Simulation summary

SrLi2GeS2Se2 (space group C2), +1% biaxial strain in the (001) plane | DFT-PBEsol | computed smallest direct gap: 1.441 eV
antimony trisulfide (space group P2_1/m), on the lattice of Sb2Se3 | DFT-HSE06 | computed smallest direct gap: 1.287 eV [experiment: unstrained Sb2S3 (Pnma): smallest direct gap = 1.72 eV (single crystal, direct, optical absorption)]
In2Al4P3Sb3 (space group P3m1) | HISS+SOC | computed smallest direct gap: 0.254 eV
HfOHI (space group R-3m) | rVV10 | computed smallest direct gap: 2.472 eV